Calculated properties

According to r2SCAN+rVV10, cubic La₂H₃O (space group Pn3̄m) has a net magnetic moment μ of 0.0 μB/atom.